{"formula": "monoclinic TlHfS2Cl", "sg": "P21/m", "xc": "r2SCAN+rVV10", "shortest Hf–Cl distance [Å]": 2.43, "shortest Hf–S distance [Å]": 2.50, "shortest Tl–S distance [Å]": 3.18}